DFT results

Q: What does HSE06 on r²SCAN geometries give for Ta on Si's site at the 90° Shockley partial in Si [Fd-3m] (Burgers vector 1/6⟨112⟩, line along ⟨110⟩, glide plane (111), core structure: glide set, with the single-period reconstruction, one defect per 15.4 Å of line) (remark: the same calculation in r2SCAN missed its lab check; the clean core has a lower form, which was corrected for)?
A: The binding energy to the dislocation (positive if they attract, Fermi level 0.1 eV above the valence band) is 1.74 eV and the binding energy to the dislocation (positive if they attract, Fermi level 0.98 eV above the valence band) is 1.92 eV.

Q: What does dielectric-dependent r²SCAN hybrid on r²SCAN geometries give for substitutional W on the Si site at the Si-core 90° Shockley partial in the basal plane of SiC (carborundum) [#186] (4H polytype, Burgers vector 1/3⟨1-100⟩, line along ⟨11-20⟩, glide plane (0001), core structure: glide set, with the single-period reconstruction, one defect per 12.3 Å of line) (remark: the same calculation in r2SCAN missed its lab check in Si)?
A: The binding energy to the dislocation (positive if they attract, Fermi level at mid-gap, charge 0 at the core and +1 in the bulk) is 1.13 eV.

Task: estimate the dielectric-dependent r²SCAN hybrid on r²SCAN geometries result for substitutional Cr on the Ga site at the As core of the Lomer edge dislocation in GaAs (gallium monoarsenide) [#216] (Burgers vector 1/2⟨110⟩, line along ⟨110⟩, glide plane (001), core structure: 5/7 ring, one defect per 16.0 Å of line) (remark: the same calculation in r2SCAN missed its lab check in Si; may be much too strong, as the cell's other dislocations add to the shear; includes the potential of a charged line, which depends on the cell; the crystal between the cell's cores is strongly sheared).
Answer: binding energy to the dislocation (positive if they attract, charge -1) 1.27 eV